DFT results

At the HSE06 level, O vacancy with added S near the amorphous HfO2/amorphous In2O3 interface (depth in a-HfO2 = 2.0 Å, relative to interface 1) (remark: one site in one model; a lower state of another sort isn't counted; a lower structure may be missing; includes a wider rearrangement of the stack; not checked against measurements) shows a defect passivation reaction energy, orthorhombic S8 chemical-potential reference, exothermic negative, E_F at midgap of amorphous In2O3 of -3.62 eV and a ΔE_rxn for passivation from H2S releasing H2 (exothermic negative), at mid-gap E_F of amorphous In2O3 of -3.20 eV.

At the HISS level, a Ga dangling bond with three N back-bonds plus an added S atom near the interface between SiO2 and the polar faces of GaN (in the GaN, 0.7 Å away from interface 1 with SiO2, gallium face (0001)) (remark: one site in one model; the site was built around H, so may be tight; a lower structure may be missing; the passivant also bonds to other atoms; not checked against measurements) shows a passivation reaction energy (negative if exothermic) exchanging atoms with orthorhombic S8 (Fermi level at mid-gap of GaN) of 0.10 eV and a passivation reaction energy (negative if exothermic) from H2S, releasing H2 (Fermi level at mid-gap of GaN) of 0.60 eV.